Simulation summary

B4PAsSb2 (space group I-42m, tetragonal), -1.5% equibiaxial strain in (001) | PBEsol on HSE06 bands + spin-orbit coupling (remark: doubtful) | directionally averaged electron mobility at room temperature: 871.1 cm²/Vs | μ_n (∥ strain plane, avg., 300 K): 673.7 cm²/Vs | electron mobility μ_⊥ (perpendicular to the strained plane, T = 300 K): 1266 cm²/Vs | isotropically averaged hole mobility (T = 300 K): 4573 cm²/Vs | mean in-plane hole mobility at room temperature (plane of strain): 4334 cm²/Vs | hole mobility perpendicular to the strained plane at room temperature: 5052 cm²/Vs
Al3PSb2 (space group P3m1, trigonal), under an applied pressure of 3 GPa | PBEsol on HSE06 bands + spin-orbit coupling | directionally averaged electron mobility at room temperature: 704.3 cm²/Vs | μ_e,ab (300 K): 820.5 cm²/Vs | electron mobility parallel to c at room temperature: 472.1 cm²/Vs | isotropically averaged hole mobility (T = 300 K): 803.9 cm²/Vs | hole mobility perpendicular to the c axis at room temperature: 1112 cm²/Vs | c-axis μ_p at room temperature: 188.4 cm²/Vs
ScIn2AlN4 (space group Cmmm) | PBEsol on HSE06 bands + spin-orbit coupling | directionally averaged electron mobility at room temperature: 638.6 cm²/Vs
Al2MgGeN4 (space group Pm, monoclinic) | PBEsol on HSE06 bands + spin-orbit coupling | directionally averaged electron mobility at room temperature: 669.6 cm²/Vs | isotropically averaged hole mobility (T = 300 K): 10.73 cm²/Vs
Al2Ga2N3P (space group Cmm2, orthorhombic), +0.5% equibiaxial strain in (001) | PBEsol on HSE06 bands + spin-orbit coupling | directionally averaged electron mobility at room temperature: 862.4 cm²/Vs | μ_n (∥ strain plane, avg., 300 K): 890.2 cm²/Vs | electron mobility μ_⊥ (perpendicular to the strained plane, T = 300 K): 806.7 cm²/Vs | isotropically averaged hole mobility (T = 300 K): 105.0 cm²/Vs | mean in-plane hole mobility at room temperature (plane of strain): 114.9 cm²/Vs | hole mobility perpendicular to the strained plane at room temperature: 85.33 cm²/Vs
Al3NAs2 (space group I-4m2, tetragonal) | PBEsol on HSE06 bands + spin-orbit coupling | directionally averaged electron mobility at room temperature: 1415 cm²/Vs | μ_e,ab (300 K): 1174 cm²/Vs | electron mobility parallel to c at room temperature: 1898 cm²/Vs | electron mobility μ_e in the loading direction at room temperature: 1174 cm²/Vs | average μ_e perpendicular to the stress direction at room temperature: 1536 cm²/Vs | isotropically averaged hole mobility (T = 300 K): 231.6 cm²/Vs
zincblende GaN | PBEsol on HSE06 bands + spin-orbit coupling | directionally averaged electron mobility at room temperature: 2072 cm²/Vs | electron mobility μ_e in the loading direction at room temperature: 2072 cm²/Vs | average μ_e perpendicular to the stress direction at room temperature: 2072 cm²/Vs | isotropically averaged hole mobility (T = 300 K): 92.67 cm²/Vs | hole mobility parallel to the applied stress at room temperature: 92.67 cm²/Vs | μ_p (⊥ stress, avg., 300 K): 92.67 cm²/Vs; vs experiment: electron mobility = 760 cm²/(V s) (β, 300 K), hole mobility = 350 cm²/(V s) (zincblende, 300 K, p-type, acceptor concentration 1e13 cm-3)
NaHf2N3 (space group P-3m1) | PBEsol on HSE06 bands + spin-orbit coupling | directionally averaged electron mobility at room temperature: 64.65 cm²/Vs | μ_e,ab (300 K): 68.25 cm²/Vs | electron mobility parallel to c at room temperature: 57.46 cm²/Vs | isotropically averaged hole mobility (T = 300 K): 74.90 cm²/Vs | hole mobility perpendicular to the c axis at room temperature: 110.1 cm²/Vs | c-axis μ_p at room temperature: 4.565 cm²/Vs
wurtzite ZnS (space group P63mc) | PBEsol on HSE06 bands + spin-orbit coupling | directionally averaged electron mobility at room temperature: 434.0 cm²/Vs | μ_e,ab (300 K): 421.6 cm²/Vs | electron mobility parallel to c at room temperature: 458.9 cm²/Vs | electron mobility μ_e in the loading direction at room temperature: 421.6 cm²/Vs | average μ_e perpendicular to the stress direction at room temperature: 440.2 cm²/Vs | isotropically averaged hole mobility (T = 300 K): 37.29 cm²/Vs; vs experiment: ZnS (phase not stated): electron mobility = 165 cm²/(V s) (300 K, drift mobility); ZnS (wurtzite, P63mc): electron mobility = 165 cm²/(V s) (along c, drift mobility); ZnS (α, wurtzite, P63mc): electron mobility = 165 cm²/(V s) (in the basal plane); ZnS (β, zincblende, F-43m): hole mobility = 10 cm²/(V s)
CdMgTe2 (space group P-4m2, tetragonal), +1.2% equibiaxial strain in (001) | PBEsol on HSE06 bands + spin-orbit coupling | directionally averaged electron mobility at room temperature: 541.5 cm²/Vs | μ_n (∥ strain plane, avg., 300 K): 550.7 cm²/Vs | electron mobility μ_⊥ (perpendicular to the strained plane, T = 300 K): 523.2 cm²/Vs | isotropically averaged hole mobility (T = 300 K): 47.77 cm²/Vs | mean in-plane hole mobility at room temperature (plane of strain): 45.17 cm²/Vs | hole mobility perpendicular to the strained plane at room temperature: 52.96 cm²/Vs
ZrHfMg2N4 (space group P2/m, monoclinic), +1.2% equibiaxial strain in (010) | PBEsol on HSE06 bands + spin-orbit coupling | directionally averaged electron mobility at room temperature: 230.9 cm²/Vs | μ_n (∥ strain plane, avg., 300 K): 225.1 cm²/Vs | electron mobility μ_⊥ (perpendicular to the strained plane, T = 300 K): 242.6 cm²/Vs | isotropically averaged hole mobility (T = 300 K): 100.9 cm²/Vs | mean in-plane hole mobility at room temperature (plane of strain): 65.18 cm²/Vs | hole mobility perpendicular to the strained plane at room temperature: 172.3 cm²/Vs
Ca3SeTe2 (space group P-3m1, trigonal) | PBEsol on HSE06 bands + spin-orbit coupling | directionally averaged electron mobility at room temperature: 77.95 cm²/Vs | μ_e,ab (300 K): 78.41 cm²/Vs | electron mobility parallel to c at room temperature: 77.04 cm²/Vs | isotropically averaged hole mobility (T = 300 K): 65.86 cm²/Vs | hole mobility perpendicular to the c axis at room temperature: 80.60 cm²/Vs | c-axis μ_p at room temperature: 36.36 cm²/Vs